Simulation summary

Task: estimate the DFT-PBE result for Lu2CoRu5B4 [Cmmm] (remark: doubtful: it includes the strain energy of another functional's geometry).
Answer: enthalpy of mixing ΔH_mix from the P6/mmm end members LuCo₃B₂ and LuRu₃B₂ 12.21 meV atom⁻¹